rearranged form of amorphous Al2O3 with F, recoil ejection of O from the surface, kick along the outward normal to the O atom, which has 3 O-Al bonds to the surface and lies 1.41 Å below the highest atom, 1.11 nm² cell at 0 K, one trajectory after a recoil of 12.66 eV by r²SCAN molecular dynamics (remark: a learned potential made the glass) => displacement of O along the outward surface normal after 58.94 fs 3.57 Å
TiCl4* dissociation into TiCl3* and Cl* on Al-terminated Al3Ti(110) with 17.9 preadsorbed Ti atoms per nm², periodic surface cell of 1.4 square nanometres by rev-vdW-DF2 (remark: the surface itself rearranges) => transition-state Ti–Cl bond length for the bond being broken 3.02 Å, modulus of the imaginary harmonic frequency of the transition structure on a rigid slab 59 cm-1, total net Bader charge of the adsorbed species in the TS geometry -2.21 e, ΔZPE‡ (forward) -0.01 eV
Ge4Se3S (space group P-1, #2), interstitial Na atom (Na(i)), alloy with ordered site occupancies by r²SCAN+rVV10 (remark: this charge state isn't settled) => minimum Na–S interatomic distance in charge state -1 2.64 Å
clean Si(001)-2×1, band of the Si-O stretch of OH bonded to Si (mixed with the motion of the slab's own bonds; bend of OH bonded to Si; one mode per cell) at the reacting site after the step H2O(g) → OH* + H* (at the two atoms of one dimer (bare Si and bare Ge)), 2.4 nm² cell by rev-vdW-DF2 (remark: not checked against measurements; the product may have lower forms) => I_IR per cell (E ⊥ surface) 4.5 km/mol